Simulation summary

In₅RuY (#123) | DFT-r2SCAN | mean imaginary part of the interband dielectric function from 800 to 2500 nm 29
Rh5Ir4Pt (P4/mmm) | DFT-r2SCAN | mean imaginary part of the interband dielectric function from 800 to 2500 nm 72
SnGaSr (#194) | DFT-r2SCAN | mean imaginary part of the interband dielectric function from 800 to 2500 nm 13
Co₃La₂ (#164) | r2SCAN+rVV10 | mean imaginary part of the interband dielectric function from 800 to 2500 nm 29
Ag₃MgBa₂Sb₄ (#115) | r2SCAN+rVV10 | mean imaginary part of the interband dielectric function from 800 to 2500 nm 3.8
La2YRh4Ge3 (P-4m2) | DFT-r2SCAN | mean imaginary part of the interband dielectric function from 800 to 2500 nm 29
BaRh2Al9 (P6/mmm) | DFT-r2SCAN | mean imaginary part of the interband dielectric function from 800 to 2500 nm 13
SrLaPdAu (Amm2) | DFT-r2SCAN | mean imaginary part of the interband dielectric function from 800 to 2500 nm 26
BaMgGaAl2 (Imm2) | DFT-r2SCAN | mean imaginary part of the interband dielectric function from 800 to 2500 nm 27
ZrMnRu2 (P4/mmm) | DFT-r2SCAN | mean imaginary part of the interband dielectric function from 800 to 2500 nm 34
Pt₅RhSc₂ (#55) | DFT-r2SCAN | mean imaginary part of the interband dielectric function from 800 to 2500 nm 28
CaPtAgAl5 (Imm2) | DFT-r2SCAN | mean imaginary part of the interband dielectric function from 800 to 2500 nm 30